Q: What does r²SCAN give for tetragonal Zr$_{2}$GeSiTe$_{2}$ (space group P$\bar{4}$m2, No. 115)?
A: The room-temperature resistivity is 19 μΩ cm.

Q: What does r²SCAN give for monoclinic Er$_{2}$OS$_{2}$ (space group P2$_{1}$/c, No. 14)?
A: The ⟨ħω_LO⟩ is 44 meV.

Q: What does HSE06+SOC give for free holes in alpha-SnS (space group Pnma, No. 62)?
A: The thermopower at 900 K for a doping level of 1e+18 cm⁻³ is 637 uV/K, the thermopower at 900 K for a doping level of 1e+19 cm⁻³ is 448 uV/K, the thermopower at 900 K for a doping level of 1e+20 cm⁻³ is 254 uV/K and the thermopower at 900 K for a doping level of 1e+21 cm⁻³ is 96 uV/K.

Task: estimate the r²SCAN+U result for MnTaO4 (space group C2/m) (at 300 K).
Answer: a-axis lattice thermal conductivity of a single 100 nm grain 3.1 W m-1 K-1, b-axis lattice thermal conductivity of a single 100 nm grain 6.5 W m-1 K-1 and intragranular κ$_{lat}$ along the c axis (grain size 100 nm) 4.4 W m-1 K-1

Task: estimate the HSE06+SOC result for electrons in Zn2Sn2SbAs3 (space group C2).
Answer: thermopower at 900 K for a doping level of 1e+18 cm⁻³ -274 uV/K, thermopower at 900 K for a doping level of 1e+19 cm⁻³ -191 uV/K and thermopower at 900 K for a doping level of 1e+20 cm⁻³ -142 uV/K

Q: What does r²SCAN+rVV10 give for SrThP2S8 (space group P42/mbc)?
A: The average frequency weighted by the Sr partial VDOS is 102 cm-1, the average frequency weighted by the Th partial VDOS is 95 cm-1, the average frequency weighted by the P partial VDOS is 412 cm-1 and the average frequency weighted by the S partial VDOS is 245 cm-1.

Q: What does r²SCAN give for monoclinic GaCrS$_{3}$ (space group C2/c, No. 15) (at a temperature of 300 K)?
A: The lattice thermal conductivity (κ$_{l}$) along [100] is 6.0 W m-1 K-1, the κ$_{L}$,b is 6.8 W m-1 K-1 and the κ$_{L}$,c is 9.4 W m-1 K-1.

Task: estimate the HSE06+SOC result for free holes in cubic Ru$_{2}$ZrSi (space group Fm$\bar{3}$m, No. 225).
Answer: thermopower at 300 K for a doping level of 1e+18 cm⁻³ 345 uV/K, thermopower at 300 K for a doping level of 1e+19 cm⁻³ 164 uV/K and thermopower at 300 K for a doping level of 1e+20 cm⁻³ 59 uV/K

Task: estimate the r²SCAN+rVV10 result for rhombohedral Na$_{4}$LiCe$_{3}$Se$_{8}$ (space group R$\bar{3}$m, No. 166).
Answer: rms displacement of Na along c at 298 K 0.136 Å, root mean square atomic displacement (Na, ⊥ c, 298 K) 0.149 Å, rms displacement of Li along c at 298 K 0.214 Å, root mean square atomic displacement (Li, ⊥ c, 298 K) 0.228 Å, rms displacement of Ce along c at 298 K 0.107 Å and root mean square atomic displacement (Ce, ⊥ c, 298 K) 0.092 Å

Task: estimate the r²SCAN+SOC result for free holes in rhombohedral Ag$_{3}$Sc$_{3}$TiS$_{8}$ (space group R$\bar{3}$m, No. 166) (remark: The undoped crystal's own electrons and holes change the coefficient by 10 μV/K or more up to 10¹⁹ per cm³ at 900 K, and the second set's often at heavier doping and lower temperature too. Those values hang on the gap, and on giving electrons and holes the same relaxation time. r2SCAN usually makes a gap too narrow. HSE06 gives these bands a gap of 1.61 eV).
Answer: thermopower at 300 K for a doping level of 1e+18 cm⁻³ 630 uV/K, thermopower at 300 K for a doping level of 1e+19 cm⁻³ 434 uV/K, thermopower at 300 K for a doping level of 1e+20 cm⁻³ 246 uV/K and thermopower at 300 K for a doping level of 1e+21 cm⁻³ 70 uV/K

Task: estimate the r²SCAN+rVV10 result for KCuTe (space group P63/mmc) (at 300 K).
Answer: median group velocity of heat-carrying phonons along the direction of lowest thermal conductivity 1.5 km/s and median lifetime of phonons carrying heat along the worst-conducting direction 13 ps

Q: What does r²SCAN give for orthorhombic Cu$_{2}$O (space group Imma, No. 74) (remark: has imaginary modes; may be too low, without LO-TO splitting)?
A: The largest phonon frequency in the Brillouin zone is 673 cm-1.

Q: What does r²SCAN+rVV10 give for Cs2NaSmCl6 (space group Fm-3m)?
A: The pressure coefficient dω/dp of the highest optical phonon is 14.1 cm-1/GPa, the Grüneisen constant of the highest-frequency vibration is 1.15, the lowest Grüneisen parameter among modes from 50 cm-1 upward is -0.1 and the bulk modulus of elasticity is 24 GPa.

Task: estimate the r²SCAN+U and HSE06 result for rhombohedral TiVO$_{3}$ (space group R3c, No. 161) (remark: signs depend on the cell's orientation).
Answer: piezoelectric charge coefficient d15 -26.1 pC/N, piezoelectric charge coefficient d22 -3.0 pC/N, piezoelectric charge coefficient d31 -1.7 pC/N and piezoelectric charge coefficient d33 -5.6 pC/N

Q: What does r²SCAN give for triclinic BaSc$_{2}$(P$_{2}$O$_{7}$)$_{2}$ (space group P$\bar{1}$, No. 2)?
A: The largest phonon frequency in the Brillouin zone is 1271 cm-1, the highest LO phonon frequency at Γ is 1271 cm-1, the phonon band centre is 499 cm-1, the θ$_{D}$ (from mean phonon frequency) is 958 K, the widest phononic band gap is 150 cm-1 and the phonon zero-point energy E$_{ZP}$ is 92.8 meV atom⁻¹.

Task: estimate the PBEsol on HSE06 bands result for free holes in orthorhombic Si$_{2}$ON$_{2}$ (space group Cmc2$_{1}$, No. 36).
Answer: maximum phonon energy 153 meV

Task: estimate the r²SCAN+rVV10 result for rhombohedral GaS (space group R$\bar{3}$m, No. 166) (at a temperature of 300 K).
Answer: median group velocity of heat-carrying phonons along the direction of lowest thermal conductivity 1.5 km/s and median lifetime of phonons carrying heat along the worst-conducting direction 97 ps

Q: What does r²SCAN+U give for BaLa2Cr2O7 (space group I4/mmm) (at 300 K)?
A: The median MFP of heat-carrying phonons is 61 nm, the median group speed of heat-conducting phonon modes is 3.5 km/s and the thermal-conductivity-weighted median phonon lifetime is 18 ps.

Task: estimate the r²SCAN result for CsCrO3Cl (space group Pnma).
Answer: specific heat at constant volume at 298 K 0.442 J/g·K

Task: estimate the r²SCAN result for monoclinic SrTeO$_{3}$ (space group P2$_{1}$/c, No. 14) (at a temperature of 600 K).
Answer: phonon frequency below which 50% of the heat is carried 41 cm-1 and phonon frequency below which 90% of the heat is carried 128 cm-1

Task: estimate the PBEsol+SOC result for tetragonal Hf$_{2}$Nb$_{2}$Zn (space group I4/mmm, No. 139).
Answer: (1/ρ)(dρ/dT) at 300 K 0.36 % per K, volume resistivity at 77 K 5.9 μΩ cm, lowest 8 nm nanowire resistivity among the three axes at 300 K 33 μΩ cm, current-weighted electron mean free path at 300 K 2.6 nm, τ$_{Drude}$ (300 K) 5.5 fs and electronic thermal conductivity from the Wiedemann–Franz law at 300 K 21 W m-1 K-1

Q: What does HSE06+SOC give for electron carriers in monoclinic In$_{3}$AsTe$_{3}$ (space group Cm, No. 8)?
A: The peak τ-scaled power factor σS²/τ at 300 K is 1.1 ×10¹⁰ W/(m K² s), the peak τ-scaled power factor σS²/τ at 600 K is 3.8 ×10¹⁰ W/(m K² s) and the peak τ-scaled power factor σS²/τ at 900 K is 11 ×10¹⁰ W/(m K² s).

Task: estimate the r²SCAN result for AlB2-type HfB2 (space group P6/mmm).
Answer: energy below which phonons contribute half of the electrical resistivity at 77 K 21 meV

Q: What does r²SCAN give for PbLa3VO8 (space group Cmcm) (at 300 K)?
A: The median MFP of heat-carrying phonons is 13 nm, the median group speed of heat-conducting phonon modes is 2.1 km/s and the thermal-conductivity-weighted median phonon lifetime is 6.4 ps.